First-principles data

Sr₂CoZnO₂Se₂ (P3m1), ε_[11-20] = -0.5%, uniaxial / CHGNet 0.3.0+D3(BJ) (machine-learned potential) (remark: not the ground state; without LO-TO splitting) / highest optical phonon frequency at Γ: 548 cm⁻¹
RbBrCl₂ (R-3m) / PBEsol (remark: without LO-TO splitting) / highest optical phonon frequency at Γ: 276 cm⁻¹
SrHfSb (I4/mmm) / SG4 (remark: without LO-TO splitting) / highest optical phonon frequency at Γ: 163 cm⁻¹
ZnRh₂Ga (Fm-3m) / AM05 (remark: without LO-TO splitting) / highest optical phonon frequency at Γ: 227 cm⁻¹
LiBaN (P4₂/mmc) / PBEsol (remark: without LO-TO splitting) / highest optical phonon frequency at Γ: 527 cm⁻¹
MgLaCuZn (F-43m) / SevenNet-l3i5 (machine-learned potential) (remark: without LO-TO splitting) / highest optical phonon frequency at Γ: 184 cm⁻¹
Mg₂ZrO₄ (C2/m) / PBEsol (remark: without LO-TO splitting) / highest optical phonon frequency at Γ: 709 cm⁻¹
SrAg₂S₂ (I4/mmm) / PBEsol (remark: without LO-TO splitting) / highest optical phonon frequency at Γ: 271 cm⁻¹
Sr₄GeTeI₂ (P2/m), ε_[100] = -1.5%, uniaxial / PBEsol (remark: without LO-TO splitting) / highest optical phonon frequency at Γ: 163 cm⁻¹
WAs₂ (C2/m) / PET-OMat-S (machine-learned potential) (remark: without LO-TO splitting) / highest optical phonon frequency at Γ: 294 cm⁻¹
PbBiF5 (C2/c) / SevenNet-0 (machine-learned potential) (remark: without LO-TO splitting) / highest optical phonon frequency at Γ: 468 cm⁻¹
SrCaHf₂N₄ (P4mm), (001)-plane biaxial strain: +0.8% / PBEsol (remark: without LO-TO splitting) / highest optical phonon frequency at Γ: 748 cm⁻¹
HgCd₃S₂Te₂ (P3m1) / MACE-MPA-0 (machine-learned potential) (remark: without LO-TO splitting) / highest optical phonon frequency at Γ: 246 cm⁻¹
vacancy-ordered double perovskite K₂RuBr₆ / r2SCAN (remark: doubtful: the run may have ended in a false, metastable or unconverged electronic or spin state; without LO-TO splitting) / highest optical phonon frequency at Γ: 228 cm⁻¹
Na2YKI5Br (P1), on the lattice of Na2YAgI5Br / PBEsol (remark: without LO-TO splitting) / highest optical phonon frequency at Γ: 192 cm⁻¹
cubic K₂LiAlH₆, (001)-plane biaxial strain: -0.8% / PBEsol (remark: without LO-TO splitting) / highest optical phonon frequency at Γ: 1486 cm⁻¹
MgSc₂GeN₄ (I-42m) / r2SCAN+D3(BJ) (remark: without LO-TO splitting) / highest optical phonon frequency at Γ: 708 cm⁻¹
KMg₄Sb₃ (R-3m), (0001)-plane biaxial strain: +3% / MACE-MPA-0+D3(BJ) (machine-learned potential) (remark: without LO-TO splitting) / highest optical phonon frequency at Γ: 287 cm⁻¹
In₅N₃Sb₂ (R-3m) / PBEsol (remark: without LO-TO splitting) / highest optical phonon frequency at Γ: 468 cm⁻¹
Cu₂GeS₃ (Imm2), ε_[001] = -1.2%, uniaxial / r2SCAN (remark: without LO-TO splitting) / highest optical phonon frequency at Γ: 397 cm⁻¹
BaSrAg₂Te₂F₂ (P4mm) / PBEsol (remark: without LO-TO splitting) / highest optical phonon frequency at Γ: 244 cm⁻¹
C2MgN2S2 (P21/c) / r2SCAN+D3(BJ) (remark: without LO-TO splitting) / highest optical phonon frequency at Γ: 2179 cm⁻¹
RbAg₂H₂F (I4/mmm) / r2SCAN (remark: without LO-TO splitting) / highest optical phonon frequency at Γ: 1485 cm⁻¹
ScVN₂ (R-3m), keeping the ScTiN₂ lattice / PBEsol (remark: without LO-TO splitting) / highest optical phonon frequency at Γ: 607 cm⁻¹
Hf₄N (Cmmm), keeping the Ti₄N lattice / PBEsol (remark: without LO-TO splitting) / highest optical phonon frequency at Γ: 733 cm⁻¹
CuSc₂O (R3m), (0001)-plane biaxial strain: -3% / PBEsol (remark: without LO-TO splitting) / highest optical phonon frequency at Γ: 418 cm⁻¹
ordered Cd₀.₂₅Hg₀.₇₅Te (I-42m), under an applied pressure of 1 GPa / CHGNet 0.3.0 (machine-learned potential) (remark: without LO-TO splitting) / highest optical phonon frequency at Γ: 117 cm⁻¹
Ru₃Cu (Pmmm) / PBEsol (remark: without LO-TO splitting) / highest optical phonon frequency at Γ: 245 cm⁻¹
CaHfNb2B8 (Immm) / PET-OMat-S (machine-learned potential) (remark: without LO-TO splitting) / highest optical phonon frequency at Γ: 774 cm⁻¹
MoV2S6 (R-3), +2.4% uniaxial strain along [11-20], other dimensions held / rVV10 (remark: without LO-TO splitting) / highest optical phonon frequency at Γ: 404 cm⁻¹
Sc₆YBiO₁₂ (R-3) / PBEsol (remark: without LO-TO splitting) / highest optical phonon frequency at Γ: 617 cm⁻¹
BaZnO2 (Cmcm), +1% biaxial strain in the (010) plane / PBEsol (remark: without LO-TO splitting) / highest optical phonon frequency at Γ: 622 cm⁻¹